Formula, System, Functional, Remark, Initial-state Zn 1s core-level binding energy shift relative to the Zn average in the defect-free film [eV], "ΔE_B(Zn 1s, initial state) with respect to the same site in the defect-free cell [eV]"
non-crystalline Ga-Zn oxide of metal composition Ga:Zn = 2:1, "Zn atom (bonded to 4 O; 3.39 Å from the defect) at an O vacancy holding two H (charge +2; as one H on metal and a hydroxyl; the missing O was bonded to 2 Ga and 1 Zn; nearest metals Zn at 1.7 Å, Ga at 1.8 Å, Ga at 3.1 Å, Ga at 3.3 Å and Ga at 3.3 Å)", r²SCAN, "not checked against measurements; a learned potential made the glass; includes a lasting rearrangement of the glass; without the cell's charged background, about 0.2 eV higher per unit of positive charge; with the core hole its sign may differ", 0.43, 0.12
non-crystalline Ga-Zn oxide of metal composition Ga:Zn = 1:2, "Zn atom (bonded to 5 O; 3.61 Å from the defect) at an O vacancy holding one H (charge +1; as H on metal; the missing O was bonded to 1 Ga and 3 Zn; nearest metals Zn at 1.8 Å, Zn at 1.9 Å, Zn at 2.8 Å, Ga at 3.0 Å and Zn at 3.2 Å)", r²SCAN, "not checked against measurements; a learned potential made the glass; includes a lasting rearrangement of the glass; without the cell's charged background, about 0.2 eV higher per unit of positive charge; with the core hole its sign may differ", -0.59, -0.02
non-crystalline In-Zn oxide of metal composition In:Zn = 1:3, "Zn atom (bonded to 4 O; 3.39 Å from the defect) at an O vacancy holding one H (charge -1; as H on metal; the missing O was bonded to 2 In and 2 Zn; nearest metals Zn at 1.9 Å, In at 1.9 Å, Zn at 2.1 Å, In at 2.4 Å and Zn at 2.7 Å)", r²SCAN, "not checked against measurements; a learned potential made the glass; it may ionize in a larger cell; metals trap two of the electrons, and in HSE06 such forms are almost never as stable as charge +1; without the cell's charged background, about 0.2 eV higher per unit of positive charge; with the core hole its sign may differ", 0.40, 0.07
amorphous indium gallium zinc oxide with an atomic ratio of In:Ga:Zn = 1:1:4, "Zn atom (bonded to 4 O; 4.00 Å from the defect) at an O vacancy with one H 2.1 Å away (charge -1; as H on metal; the missing O was bonded to 1 Ga and 2 Zn; the metals nearest to the vacant site are Ga at 1.5 Å, Zn at 1.6 Å, Zn at 1.9 Å, Ga at 3.3 Å and Zn at 3.4 Å)", r²SCAN, "not checked against measurements; a learned potential made the glass; it may ionize in a larger cell; metals trap two of the electrons, and in HSE06 such forms are almost never as stable as charge +1; without the cell's charged background, about 0.2 eV higher per unit of positive charge; with the core hole its sign may differ", -0.20, -0.01
amorphous In-Zn oxide (In:Zn = 5:1), "Zn atom (bonded to 5 O; to 4 O without the defect; 2.65 Å from the defect) at an O vacancy holding one H (charge +1; as H on metal; the missing O was bonded to 2 In and 1 Zn; nearest metals Zn at 1.9 Å, In at 2.2 Å, In at 2.6 Å, Zn at 2.7 Å and In at 3.3 Å)", r²SCAN, "not checked against measurements; a learned potential made the glass; includes a lasting rearrangement of the glass; without the cell's charged background, about 0.2 eV higher per unit of positive charge; with the core hole its sign may differ", -0.12, -0.01
amorphous indium gallium zinc oxide with an atomic ratio of In:Ga:Zn = 1:3:6, "Zn atom (bonded to 4 O; 2.14 Å from the defect) at an O vacancy (charge 0; the missing O was bonded to 1 In, 1 Ga and 2 Zn; nearest metals In at 1.6 Å, Ga at 1.9 Å, Zn at 2.1 Å, Zn at 2.1 Å and Zn at 3.5 Å)", r²SCAN, not checked against measurements; a learned potential made the glass; with the core hole its sign may differ, 0.22, 0.13
amorphous In-Ga-Zn oxide (In:Ga:Zn = 2:1:3), "Zn atom (bonded to 4 O; 3.84 Å from the defect) at an O vacancy holding one H (charge -1; as H on metal; the missing O was bonded to 3 In and 1 Zn; nearest metals In at 2.0 Å, Zn at 2.4 Å, In at 2.4 Å, In at 2.5 Å and Zn at 2.9 Å)", r²SCAN, "not checked against measurements; a learned potential made the glass; metals trap two of the electrons, and in HSE06 such forms are almost never as stable as charge +1; includes a lasting rearrangement of the glass; without the cell's charged background, about 0.2 eV higher per unit of positive charge; with the core hole its sign may differ", 0.49, -0.10
non-crystalline Ga-Zn oxide of metal composition Ga:Zn = 1:1, "Zn atom (bonded to 4 O; 2.31 Å from the defect) at interstitial H (charge +1; as a hydroxyl; nearest metals Zn at 2.3 Å, Zn at 2.3 Å, Ga at 2.4 Å, Zn at 2.5 Å and Ga at 3.0 Å)", r²SCAN, "not checked against measurements; a learned potential made the glass; without the cell's charged background, about 0.2 eV higher per unit of positive charge; with the core hole its sign may differ", 0.44, 0.46
amorphous indium gallium zinc oxide with an atomic ratio of In:Ga:Zn = 3:1:1, "Zn atom (with a share of the trapped electrons; neighbours O at 2.07, 2.18, 2.26 and 2.38 Å; nearest metal In at 2.68 Å; 5.28 Å from the defect) at interstitial H (charge -1; as a hydroxyl; nearest metals In at 2.3 Å, Zn at 2.3 Å, Zn at 2.6 Å, In at 2.7 Å and In at 2.8 Å)", r²SCAN, "not checked against measurements; a learned potential made the glass; it may ionize in a larger cell; metals trap two of the electrons, and in HSE06 such forms are almost never as stable as charge +1; without the cell's charged background, about 0.2 eV higher per unit of positive charge; with the core hole its sign may differ", 0.87, 0.41
amorphous indium gallium zinc oxide with an atomic ratio of In:Ga:Zn = 3:2:1, "Zn atom (bonded to 4 O and 1 H; to 4 O without the defect; 1.77 Å from the defect) at an O vacancy holding one H (charge -1; as H on metal; the missing O was bonded to 1 In, 1 Ga and 2 Zn; nearest metals Ga at 1.8 Å, Zn at 2.1 Å, In at 2.4 Å, Zn at 2.7 Å and Ga at 3.2 Å)", r²SCAN, "not checked against measurements; a learned potential made the glass; it may ionize in a larger cell; metals trap two of the electrons, and in HSE06 such forms are almost never as stable as charge +1; without the cell's charged background, about 0.2 eV higher per unit of positive charge; with the core hole its sign may differ", 0.43, 0.06
non-crystalline Ga-Zn oxide of metal composition Ga:Zn = 5:1, "Zn atom (bonded to 4 O; to 3 O without the defect; 2.54 Å from the defect) at interstitial H (charge -1; as a hydroxyl; nearest metals Ga at 2.4 Å, Zn at 2.5 Å, Zn at 2.5 Å, Ga at 2.6 Å and Ga at 2.7 Å)", r²SCAN, "not checked against measurements; a learned potential made the glass; metals trap two of the electrons; includes a lasting rearrangement of the glass; without the cell's charged background, about 0.2 eV higher per unit of positive charge; with the core hole its sign may differ", 0.39, 0.18
non-crystalline Ga-Zn oxide of metal composition Ga:Zn = 1:5, "Zn atom (bonded to 4 O; 3.98 Å from the defect) at an O vacancy holding two H (charge 0; as two H on metals; the missing O was bonded to 1 Ga and 3 Zn; nearest metals Zn at 1.6 Å, Ga at 2.0 Å, Zn at 2.2 Å, Zn at 2.3 Å and Ga at 3.3 Å)", r²SCAN, not checked against measurements; a learned potential made the glass; with the core hole its sign may differ, -0.05, -0.18